Computed values

Q: What does GGA-PBEsol give for Y2AlCo2Ir intermetallic (#12)?
A: The enthalpy of formation is -0.53 eV atom⁻¹.

Task: estimate the rMS-RPBEl result for La5Ag4 intermetallic (#12) (remark: doubtful: it includes the strain energy of another functional's geometry).
Answer: enthalpy of formation -0.21 eV atom⁻¹

Q: What does MACE-MPA-0 (machine-learned potential) give for Zr4Ir4Cu4Al3Ga (P-43m)?
A: The enthalpy of formation is -0.59 eV atom⁻¹.

Q: What does PET-OMAD-S+D3(BJ) (machine-learned potential) give for ordered Ir2Te0.75S2.25 (#1)?
A: The enthalpy of formation is -0.32 eV atom⁻¹.

Q: What does r²SCAN give for indium gallium aluminum phosphide (In3GaAl2P6) (#8)?
A: The enthalpy of formation is -0.51 eV atom⁻¹.

Q: What does r²SCAN give for ordered Ba2As0.5P0.5 (#123)?
A: The enthalpy of formation is -1.07 eV atom⁻¹.

Q: What does r²SCAN-L give for YZn2Ga intermetallic (#194) (remark: doubtful: it includes the strain energy of another functional's geometry)?
A: The enthalpy of formation is -0.40 eV atom⁻¹.

Task: estimate the r²SCAN result for Ni2AuSn2 intermetallic (#156).
Answer: enthalpy of formation -0.16 eV atom⁻¹

Q: What does OFR2 give for IrCu3Al6 intermetallic (#156) (remark: doubtful: it includes the strain energy of another functional's geometry)?
A: The enthalpy of formation is -0.42 eV atom⁻¹.